| Crystal | System | Theory | Remark | Nuclear quadrupole coupling constant C_Q of ¹⁷O [MHz] | ηQ |
|---|---|---|---|---|---|
| amorphous GaZnO_x (Ga/Zn = 2/1) | O atom (bonded to 3 Ga; to 4 Ga without the defect; 3.94 Å from the defect) at an O vacancy (charge +2; the missing O was bonded to 2 Ga and 1 Zn; nearest metals Ga at 1.9 Å, Ga at 2.2 Å, Zn at 2.5 Å, Ga at 3.4 Å and Ga at 3.5 Å) | r²SCAN | such values missed their lab check; a learned potential made the glass | 4.08 | 0.48 |